Simulation summary

Within r²SCAN, Lu3Ru3GeAs2 [P-6] is found to have a magnetization M of 0.00 μB/atom.
Na4BaTe2 [Pm] was studied in r2SCAN+rVV10, where its magnetization M equals 0.00 μB/atom.
LaRu$_{2}$GeP [I4mm, tetragonal] was studied in optB86b-vdW, where its magnetization M equals 0.00 μB/atom.
Within GGA-PBEsol, Sc$_{2}$CuGa [Fm-3m, cubic] is found to have a magnetization M of 0.00 μB/atom.
Within r²SCAN, SrLaCu$_{2}$Sb$_{2}$ [P-3m1, trigonal] is found to have a magnetization M of 0.00 μB/atom.
Within GGA-PBEsol, BaAg4Sb2 [Cmmm] is found to have a magnetization M of 0.00 μB/atom.
Within r²SCAN, Li$_{2}$HgB$_{2}$ [R-3m, rhombohedral] is found to have a magnetization M of 0.00 μB/atom.
Within r²SCAN, LaRh3Be2 [P6/mmm] is found to have a magnetization M of 0.00 μB/atom.